- the (10-10) surface of wurtzite (P63mc) ZnO, with water at a chemical potential of -1.5 eV from a free molecule's energy at 0 K, lowest termination found: r²SCAN+rVV10 (remark: not checked against measurements) water areal density 6.0 H2O per nm²
- the (110) surface of rutile (P42/mnm) GeO2, with water at a chemical potential of -1.0 eV from a free molecule's energy at 0 K, lowest termination found: r²SCAN+rVV10 (remark: not checked against measurements) water areal density 5.6 H2O per nm²